Calculated properties

We ran HSE on the mercury vanadium oxide Hg3V2O8 (space group Cmce) (remark: with a line 83% as strong at 931 cm⁻¹) and found that its frequency of the strongest Raman line in HSE06 is 356 cm⁻¹.

When NaAlSnS4 (space group I-4) is calculated with HSE, the frequency of the strongest Raman line in HSE06 is 266 cm⁻¹, the scattering efficiency of the strongest Raman line above 50 cm⁻¹ in HSE06 is 514.7 10⁻⁹ per cm and steradian, the scattering efficiency of all the Raman lines above 50 cm⁻¹, longitudinal ones aside, in HSE06 is 1649.3 10⁻⁹ per cm and steradian, the share of the strongest Raman line in the spectrum's area, in HSE06 is 31 % and the highest vibration at Γ, without the longitudinal shift, in HSE06 is 460 cm⁻¹.